Computed values

[r2SCAN+rVV10] Sc2Au2Sn (P4/mbm), (100) facet: surface energy = 1.43 J/m2
[G0W0@r2SCAN] calcite-type ScBO3 (R-3c), start: r²SCAN: least direct gap by G0W0 from r2SCAN = 7.60 eV, excess of the least direct gap over the band gap by G0W0 from r2SCAN = 0.00 eV
[r²SCAN] Lu2PtN2 (I4/mmm): net magnetic moment = 0.00 μB/atom
[r2SCAN+rVV10] La5As4Se (Immm): density = 6.11 g/cm³, energy above competing phases = 4 meV/atom, cohesive energy = 5.57 eV/atom, states at Fermi level = 0.23 per eV per atom